Simulation summary

W on Hf's site next to interstitial H in monoclinic HfO2 [P21/c] (charge +1, spin 1, about C1 symmetry, nucleus: W with 7 O at 2.01 to 2.19 Å, part of the defect and with the most spin) was studied in PBEsol on HSE06 geometries (remark: transition-metal guests' couplings missed their lab check; the orbital term is left out, and may be large; the isotropic part lacks core polarization), where its dipolar hyperfine constant T(¹⁸³W) (A∥ = A_iso + 2T) equals 10.7 MHz. Within DD-PBE0 on HSE06 geometries, the W–La complex (W_Hf–La_Zr) in HZO [Pc] (polar orthorhombic phase, Hf and Zr in alternate (001) planes, charge 0, spin 1/2, about C1 symmetry, nucleus: W with 7 O at 1.85 to 2.28 Å, part of the defect and with the most spin) (remark: transition-metal guests' couplings missed their lab check; the orbital term is left out, and may be large; the isotropic part lacks core polarization) is found to have a dipolar hyperfine constant T(¹⁸³W) (A∥ = A_iso + 2T) of -35.5 MHz.